DFT results

DFT-PBE run on Al3P2As (P3m1) finished: elastic constant C13 = 36.89 GPa, elastic constant C33 = 155.0 GPa, elastic constant C44 = 40.53 GPa
DFT-PBE run on hexagonal tungsten mononitride (WN) (No. 186) finished: elastic constant C13 = 240.8 GPa, elastic constant C33 = 649.6 GPa, elastic constant C44 = 58.69 GPa, VRH Poisson's ratio = 0.391, aggregate compressional wave velocity V_P = 5.351 km/s, transverse wave speed c_T in a polycrystalline solid = 2.263 km/s
DFT-PBEsol run on rhombohedral LuAl3O6 (No. 146) finished: elastic constant C13 = 102.8 GPa, elastic constant C33 = 313.5 GPa, elastic constant C44 = 103.6 GPa, VRH Poisson's ratio = 0.273, aggregate compressional wave velocity V_P = 7.510 km/s, transverse wave speed c_T in a polycrystalline solid = 4.199 km/s
DFT (LDA) run on rhombohedral Cd2AsI (No. 166) finished: elastic constant C13 = 37.89 GPa, elastic constant C33 = 79.07 GPa, elastic constant C44 = 16.70 GPa, VRH Poisson's ratio = 0.339, aggregate compressional wave velocity V_P = 3.364 km/s, transverse wave speed c_T in a polycrystalline solid = 1.660 km/s
DFT-PBE run on tetragonal Al4Sb3Bi (No. 115) finished: elastic constant C13 = 34.04 GPa, elastic constant C33 = 71.39 GPa, elastic constant C44 = 34.22 GPa, VRH Poisson's ratio = 0.256, aggregate compressional wave velocity V_P = 4.264 km/s, transverse wave speed c_T in a polycrystalline solid = 2.442 km/s
DFT-PBEsol run on tetragonal Sc2GaN3 (No. 139) finished: elastic constant C13 = 137.2 GPa, elastic constant C33 = 367.0 GPa, elastic constant C44 = 153.3 GPa, VRH Poisson's ratio = 0.221, aggregate compressional wave velocity V_P = 8.784 km/s, transverse wave speed c_T in a polycrystalline solid = 5.255 km/s
PBE+D3(BJ) run on tetragonal LaOBiTe2 (No. 129) finished: elastic constant C13 = 33.67 GPa, elastic constant C33 = 70.24 GPa, elastic constant C44 = 7.69 GPa, VRH Poisson's ratio = 0.336
DFT (LDA) run on tetragonal CdGaAlSe4 (No. 82) finished: elastic constant C13 = 35.08 GPa, elastic constant C33 = 61.77 GPa, elastic constant C44 = 33.46 GPa, VRH Poisson's ratio = 0.270, aggregate compressional wave velocity V_P = 3.745 km/s, transverse wave speed c_T in a polycrystalline solid = 2.103 km/s